1. AgCuHf₄ (P4/mmm): DFT (r2SCAN) interband ε2 at 3 eV 20, interband ε2 at 5 eV 7.6